Computed values

At the PW91 level, tetragonal tungsten rhenium oxide WReO$_{6}$ (space group P4/mbm) shows a DOS near E$_{F}$ (about ±0.4 eV) of 0.161 states/eV per atom.
At the revTPSS level, tetragonal intermetallic TiNbRu$_{4}$Al$_{2}$ (space group P4/mmm) shows a DOS near E$_{F}$ (about ±0.2 eV) of 0.565 states/eV per atom.
At the PET-OMAD-S (machine-learned potential) level, Hf3CN2 (space group C2/m) shows a volume per atom of 11.7 Å^3/atom.
According to PBEsol, triclinic Zr$_{2}$N$_{2}$O (space group P1) (-3% [001] uniaxial strain) has a m$_{e}$* of 0.88 m_0.
At the PBEsol level, Ga3P2As (space group P3m1) (at 4 GPa) shows a lowest Γ-point phonon frequency excluding acoustic modes (imaginary reported as negative) of 57.21 1/cm, an average high-frequency dielectric constant of 11.12 and a directionally averaged long-wavelength refractive index of 3.334.
According to PBE+D4, cubic As (space group Pm$\bar{3}$m) has a B$_{0}$ of 87 GPa. Experimentally, As (R-3m) has a bulk modulus of 59 GPa.
According to PW91, tetragonal InBP$_{2}$ (space group P$\bar{4}$m2) has a volume per atom of 18.5 Å^3/atom.
At the PBE+D3(BJ) level, monoclinic Sn$_{4}$S$_{7}$Se (space group Pm) (+3% [100] uniaxial strain) shows a strain energy of 6.707 meV/atom and a σ (uniaxial, tension positive) of 3.099 GPa.
At the PBE level, hexagonal magnesium indium oxide Mg$_{2}$In$_{2}$O$_{5}$ (space group P6$_{3}$/mmc) (remark: without LO-TO splitting) shows a highest Γ-point phonon frequency of 649 1/cm.
At the PBEsol level, Ag2PbAsI (space group P3m1) (remark: without LO-TO splitting) shows a highest Γ-point phonon frequency of 193 1/cm.
At the mBJ level, tetragonal lead tin titanium oxide Pb$_{2}$SnTiO$_{6}$ (space group P4/mmm) shows a calculated direct band gap of 2.439 eV.
At the PBE level, trigonal tin silicide Sn$_{5}$Si$_{3}$ (space group P3m1) (under an applied pressure of 2 GPa) shows a cell parameter a of 4.300 Å, a c of 14.34 Å, a theoretical density of 4.901 g/cm³ and an average nearest-neighbor distance ⟨d$_{NN}$⟩ of 2.595 Å.
According to PET-OMat-S (machine-learned potential), trigonal Au$_{2}$Ge$_{2}$Se$_{5}$ (space group P$\bar{3}$m1) (remark: without LO-TO splitting) has a highest Γ-point phonon frequency of 176 1/cm.
At the rev-vdW-DF2 level, LaPd2P2 (space group I4/mmm) (+3.6% biaxial strain in the (001) plane) shows a DOS near E$_{F}$ (about ±0.2 eV) of 0.308 states/eV per atom.
According to r2SCAN, TlInAs2 (space group P4/mmm) has a DOS near E$_{F}$ (about ±0.2 eV) of 0.367 states/eV per atom and an average electron speed at the Fermi level of 8.099 10⁵ m/s.
At the LDA level, rhombohedral cesium lithium lutetium chloride Cs$_{2}$LiLuCl$_{6}$ (space group R$\bar{3}$m) (under uniaxial strain of +2.4% in the [11$\bar{2}$0] direction, other dimensions fixed) shows an average nearest-neighbor distance ⟨d$_{NN}$⟩ of 2.697 Å, a smallest first-neighbour distance of chlorine of 2.422 Å and a longest Cl bond length in the first coordination shell of 2.626 Å.